DFT results

[DFT-r2SCAN] NdRhZn (Pnma, No. 62): mean Bader basin volume (Nd) = 19.6 Å³, mean Bader basin volume (Rh) = 23.6 Å³, mean Bader basin volume (Zn) = 16.4 Å³
[DFT-r2SCAN] Ag7Zn3Ga2 (Fmmm): mean Bader basin volume (Ag) = 17.5 Å³, mean Bader basin volume (Zn) = 13.8 Å³, mean Bader basin volume (Ga) = 15.8 Å³
[r2SCAN+rVV10] NaAg2SbS4 (I-42m, No. 121): mean Bader basin volume (Na) = 10.7 Å³, mean Bader basin volume (Ag) = 22.9 Å³, mean Bader basin volume (Sb) = 19.1 Å³, mean Bader basin volume (S) = 30.7 Å³
[r2SCAN+rVV10] Ta2WSe6 (C2/m, No. 12): mean Bader basin volume (Ta) = 13.0 Å³, mean Bader basin volume (W) = 15.2 Å³, mean Bader basin volume (Se) = 26.1 Å³
[DFT-r2SCAN] AgZnIn2 (Amm2, No. 38): mean Bader basin volume (Ag) = 20.9 Å³, mean Bader basin volume (Zn) = 17.2 Å³, mean Bader basin volume (In) = 22.6 Å³
[r2SCAN+U] SrCu3Zr4O12 (Im-3, No. 204): mean Bader basin volume (Sr) = 15.1 Å³, mean Bader basin volume (Cu) = 10.5 Å³, mean Bader basin volume (Zr) = 9.9 Å³, mean Bader basin volume (O) = 12.6 Å³
[r2SCAN+rVV10] La4P2Cl3 (P-3m1): mean Bader basin volume (La) = 23.3 Å³, mean Bader basin volume (P) = 31.2 Å³, mean Bader basin volume (Cl) = 31.2 Å³
[r2SCAN+rVV10] Ba2CaIn2Bi4 (C2/m): mean Bader basin volume (Ba) = 30.1 Å³, mean Bader basin volume (Ca) = 15.6 Å³, mean Bader basin volume (In) = 27.2 Å³, mean Bader basin volume (Bi) = 45.6 Å³
[r2SCAN+rVV10] C22H26F4I2N4O2 (P-1, No. 2): mean Bader basin volume (C) = 8.4 Å³, mean Bader basin volume (H) = 6.1 Å³, mean Bader basin volume (O) = 16.8 Å³, mean Bader basin volume (N) = 14.5 Å³, mean Bader basin volume (I) = 45.0 Å³, mean Bader basin volume (F) = 14.9 Å³
[r2SCAN+rVV10] BaOs2O8 (C2/m, No. 12): mean Bader basin volume (Ba) = 23.6 Å³, mean Bader basin volume (Os) = 12.6 Å³, mean Bader basin volume (O) = 15.2 Å³
[DFT-r2SCAN] MnPt2Ga2 (Pmmn, No. 59): mean Bader basin volume (Mn) = 11.5 Å³, mean Bader basin volume (Pt) = 21.6 Å³, mean Bader basin volume (Ga) = 13.6 Å³
[DFT-r2SCAN] Ir8In (I4/mmm, No. 139): mean Bader basin volume (Ir) = 15.1 Å³, mean Bader basin volume (In) = 12.3 Å³
[r2SCAN+rVV10] Rb3Ce3CrSe8 (R-3m, No. 166): mean Bader basin volume (Rb) = 28.9 Å³, mean Bader basin volume (Ce) = 20.7 Å³, mean Bader basin volume (Cr) = 11.8 Å³, mean Bader basin volume (Se) = 37.9 Å³
[DFT-r2SCAN] KYb(NH2)4 (C2/c, No. 15): mean Bader basin volume (K) = 20.9 Å³, mean Bader basin volume (Yb) = 13.3 Å³, mean Bader basin volume (N) = 18.6 Å³, mean Bader basin volume (H) = 5.1 Å³
[DFT-r2SCAN] Fe4Ir3Pd (Pmmm, No. 47): mean Bader basin volume (Fe) = 9.7 Å³, mean Bader basin volume (Ir) = 17.6 Å³, mean Bader basin volume (Pd) = 15.7 Å³
[DFT-r2SCAN] Y2Ti2Ge2C (I4/mmm): mean Bader basin volume (Y) = 16.7 Å³, mean Bader basin volume (Ti) = 10.3 Å³, mean Bader basin volume (Ge) = 31.4 Å³, mean Bader basin volume (C) = 13.9 Å³